[HSE06+D3(BJ)//r²SCAN+rVV10] individual nickel atom adsorbed on Si(111) whose outermost atoms are each terminated by one fluorine atom (remark: the same calculation in r2SCAN+rVV10 missed its lab check on metal adatoms; it lies within the top layers, so is no ordinary adatom; an idealized termination): adatom adsorption energy, E_ads = E(slab+atom) − E(slab) − E(atom) = -3.167 eV
[RPBE] single adatom of Cu on Al(111) with one quarter of its top-layer sites taken by Pd (remark: the same calculation in r2SCAN+rVV10 missed its lab check on metal adatoms; a lower site may have been missed; the adatom is metastable, as it's lower once it enters or rearranges the surface; the adatom is partly embedded, or the surface buckles under it; probably depends on the cell's size; the added element's arrangement is assumed): adatom adsorption energy, E_ads = E(slab+atom) − E(slab) − E(atom) = -2.624 eV